Simulation summary

Calculations on an isolated pair of neutral Sr and Ba atoms (lowest electronic state found, relative to the separate atoms) with scalar-relativistic r2SCAN (remark: not checked against measurements) yield a pair potential V(r) at r = 3.75 Å of -0.134 eV. Calculations on an isolated pair of neutral As and Au atoms (lowest electronic state found, relative to the separate atoms) with scalar-relativistic ωB97M-V (remark: not checked against measurements) yield a pair potential V(r) at r = 1.4 Å of 31.37 eV, a pair potential V(r) at r = 1.5 Å of 18.80 eV, a pair potential V(r) at r = 1.6 Å of 10.74 eV, a pair potential V(r) at r = 1.8 Å of 2.318 eV, a pair potential V(r) at r = 2 Å of -0.947 eV and a pair potential V(r) at r = 2.2 Å of -1.998 eV. Calculations on a free pair of neutral magnesium and silicon atoms (lowest potential curve found, separated-atom asymptote set to zero) with scalar-relativistic PBE0 (remark: not checked against measurements) yield a pair potential V(r) at r = 0.1 Å of 12413.1 eV, a pair potential V(r) at r = 0.125 Å of 8716.1 eV, a pair potential V(r) at r = 0.15 Å of 6433.6 eV, a pair potential V(r) at r = 0.2 Å of 3805.6 eV, a pair potential V(r) at r = 0.25 Å of 2398.5 eV and a pair potential V(r) at r = 0.3 Å of 1592.0 eV. Calculations on a free pair of neutral molybdenum and tellurium atoms (lowest potential curve found, separated-atom asymptote set to zero) with scalar-relativistic LDA (remark: not checked against measurements) yield a pair potential V(r) at r = 1.4 Å of 48.77 eV, a pair potential V(r) at r = 1.5 Å of 31.45 eV, a pair potential V(r) at r = 1.6 Å of 19.00 eV, a pair potential V(r) at r = 1.8 Å of 5.183 eV, a pair potential V(r) at r = 2 Å of -0.680 eV and a pair potential V(r) at r = 2.2 Å of -3.054 eV.